[r²SCAN] ordered La3N2Te0.5S0.5 (C2/m): formation energy = -1.69 eV per atom
[LDA] NbTeS4 (C2/m): formation energy = -0.64 eV per atom
[PBEsol] CuCaO2 (P4/mmm): formation energy = -1.85 eV per atom
[r2SCAN+SOC] Fr2LiScBr2Cl4 (I4/mmm): formation energy = -2.27 eV per atom
[HSE06] TiHf3B4 (Pmm2): formation energy = -0.79 eV per atom
[LDA] BaPt3 (R-3m) (remark: doubtful: it includes the strain energy of another functional's geometry): formation energy = -0.52 eV per atom
[LDA] Zn3BeTe4 (I-42m) (remark: doubtful: it includes the strain energy of another functional's geometry): formation energy = -0.36 eV per atom
[r2SCAN+SOC] CaC2N2SeS (P-1) (remark: doubtful: it relaxed to a cell whose proportions differ from the given one's by over 8%): formation energy = -0.48 eV per atom